First-principles data

bixbyite-structured In₂O₃ (111) surface without adsorbates, etch step HCl(g) → Cl (on 2 In) + H (on 1 O) (HCl splitting its H-Cl bond, starting over In and O), supercell cross-section 1.78 nm² | r2SCAN+rVV10 | energy of the highest occupied state of the initial slab, referenced to vacuum -6.52 eV | position of the slab's lowest empty level prior to reaction, with the vacuum level set to zero -5.13 eV | Δμ⊥ per cell (initial surface → adsorbed products, outward positive) 0.03 e Å
hydroxylated α-cristobalite SiO₂(101) (4.9 OH/nm², single silanols), etch step (*O)GeF3 + HCl(g) → *OH + GeClF3(g) (HCl breaking the last Ge-O back bond; once the site has reacted with 2 HF; Ge in place of the reacting Si atom; the site also has a dative bond to *OH), supercell cross-section 1.63 nm² | r2SCAN+rVV10 | energy of the highest occupied state of the initial slab, referenced to vacuum -8.01 eV | position of the slab's lowest empty level prior to reaction, with the vacuum level set to zero -2.61 eV | slab HOMO energy vs. vacuum after reaction, with any gas-phase product removed -8.06 eV | lowest unoccupied energy level of the slab relative to vacuum after the reaction step and removal of any gaseous product -1.61 eV
Si0.5Ge0.5(100)-(2×1), with one H on each dimer atom, after adsorbing 2.4 HCl per nm², 1.23 nm² cell | HSE06//r2SCAN+rVV10 (remark: a rebuilt layer, which a real surface needn't reach; one random arrangement of the alloy; r2SCAN+rVV10 missed its lab check on level shifts) | HOMO level of the slab relative to vacuum -5.63 eV | LUMO level of the slab relative to vacuum -3.63 eV
YF3(010), 1.66 nm² cell | HSE06-D3(BJ)//r2SCAN+rVV10 | HOMO level of the slab relative to vacuum -10.58 eV | LUMO level of the slab relative to vacuum -1.39 eV